At the r2SCAN level, Ru on the Sc site at the coincidence interface between Al$_3$Sc(111) and N-terminated TaN(0001) in the WC structure (solute on the most open Sc site, one per 0.87 nm², 1:4 cell match, 0° rotation, TaN strain -1.6% and -1.6%) (remark: not checked against measurements; an idealized interface, with no sites tried inside the TaN) shows a segregation energy from a substitutional site in bulk Al3Sc (negative if bound) of -0.46 eV.
According to r2SCAN, Ti on Sc sites at the coincidence-matched interface of N-terminated wurtzite AlN(000$\bar{1}$) with Al$_3$Sc(111) (areal solute density 1/1.16 nm⁻², commensurate 4:13 surface cells, θ = 13.9°, ε(AlN) = 3.2%, 3.2%) (remark: not checked against measurements; an idealized interface, with no sites tried inside the AlN) has a segregation energy from a substitutional site in bulk Al3Sc (negative if bound) (most stable site) of 0.06 eV.
At the r2SCAN level, Ta_Sc at the Σ5 (310)[001] STGB in L1₂ Al$_3$Sc (Sc-site substitution at the loosest site, GB area per solute 1.06 nm²) (remark: not checked against measurements) shows a segregation energy from a substitutional site in bulk Al3Sc (negative if bound) of 0.50 eV.